DFT results

crystal & space group & case & method & result \\
\hline
monoclinic Gd$_2$Mn$_2$O$_7$ (gadolinium manganese oxide) & No. 12 & under uniaxial strain of -1.2% in the [100] direction & DFT (PBEsol) & density of states within about 0.4 eV of the Fermi energy 0.309 states/eV per atom; spin polarization near the Fermi level 84.80 %; maximum atom-resolved spin moment 6.823 Bohr magnetons; E$_{strain}$ 0.807 meV/atom; uniaxial stress (tension positive) -1.358 GPa \\
In5AlN4P2 & P3m1 & -1% uniaxial strain along [11-20] & AM05 & density of states within about 0.4 eV of the Fermi energy 0.093 states/eV per atom \\
tetragonal Ag$_2$Li$_2$TiS$_4$ (silver lithium titanium sulfide) & No. 121 & under uniaxial strain of +1% in the [001] direction & DFT (PBEsol) & V/N 20 A^3/atom \\
WCl3Br & C2/m & at 1 GPa & PBE0 & calculated E$_g$^dir 1.971 eV \\